Calculated properties

[PBEsol] monoclinic CoNi₂PdSi₈ in Cm, #8: DOS within ~0.4 eV of EF = 0.219 states/eV per atom
[PBEsol] Fe2Mo in P63/mmc (remark: doubtful): DOS within ~0.4 eV of EF = 1.229 states/eV per atom, spin polarisation in the vicinity of the Fermi level = 9.10 %, maximum local spin moment = 1.018 Bohr magnetons